| Formula | Space group | Case | Theory | Remark | Result |
|---|---|---|---|---|---|
| GaAs | F-43m, No. 216 | interstitial Li at the As core of the 30° Shockley partial, Burgers vector 1/6⟨112⟩, line along ⟨110⟩, glide plane (111), core structure: glide set, with its core atoms paired along the line, one defect per 16.0 Å of line | DFT (r2SCAN) | this method missed its lab check in Si; includes the potential of a charged line, which depends on the cell | defect–dislocation interaction energy, attraction counted as positive, Fermi energy 0.1 eV above the valence band edge -0.04 eV; defect–dislocation interaction energy, attraction counted as positive, Fermi energy 0.65 eV above the valence band edge 0.94 eV |
| InP | F-43m | As on In's site at the P core of the 90° Shockley partial, Burgers vector 1/6⟨112⟩, line along ⟨110⟩, glide plane (111), core structure: glide set, with the double-period reconstruction, one defect per 16.7 Å of line | DFT (r2SCAN) | this method missed its lab check in Si | defect–dislocation interaction energy, attraction counted as positive, Fermi energy 0.49 eV above the valence band edge 1.01 eV; defect–dislocation interaction energy, attraction counted as positive, Fermi energy 1.03 eV above the valence band edge 1.59 eV |
| SiC | P63mc | interstitial Li at the Si core of the basal 90° Shockley partial, 4H polytype, Burgers vector 1/3⟨1-100⟩, line along ⟨11-20⟩, glide plane (0001), core structure: glide set, with the double-period reconstruction, one defect per 12.3 Å of line | DFT (r2SCAN) | this method missed its lab check in Si | dislocation binding energy of the defect with charge +1, positive if attractive 0.55 eV |
| Ta | Im-3m, No. 229 | Pd on Ta's site at the 1/2⟨111⟩ edge dislocation, b = 1/2⟨111⟩, ξ ∥ ⟨112⟩, (110) glide plane, defect repeated periodically every 8.0 Å along the line | RPBE on PBEsol geometries | the same calculation in r2SCAN missed its lab check | binding energy to the dislocation (positive = attractive) 0.30 eV |
| Si | Fd-3m | interstitial C at the Frank partial of vacancy type, Burgers vector 1/3⟨111⟩, line along ⟨110⟩, fault plane (111), core structure: 5/7 ring, with every atom fourfold, one defect per 15.4 Å of line | dielectric-dependent r2SCAN hybrid on r2SCAN geometries | the same calculation in r2SCAN missed its lab check | dislocation binding energy of the defect with charge 0, positive if attractive 2.65 eV |
| Mo | Im-3m, No. 229 | Sb on Mo's site at the ⟨100⟩ edge dislocation, dislocation with b = ⟨100⟩ lying along ⟨011⟩ in the (011) slip plane, defect–image distance 8.9 Å along the line | DFT-PBEsol | the same calculation in r2SCAN missed its lab check in other metals | binding energy to the dislocation (positive = attractive) 1.51 eV |
| C | Fd-3m, No. 227 | interstitial Li at the Lomer edge dislocation, Burgers vector 1/2⟨110⟩, line along ⟨110⟩, glide plane (001), core structure: 5/7 ring, one defect per 10.1 Å of line | DFT (r2SCAN) | this method missed its lab check in Si; the crystal between the cell's cores is strongly sheared | binding energy to the dislocation (positive = attractive) for a mid-gap Fermi level, charge state 0 at the core and +1 in the bulk 3.68 eV; dislocation binding energy of the defect with charge +1, positive if attractive 3.40 eV |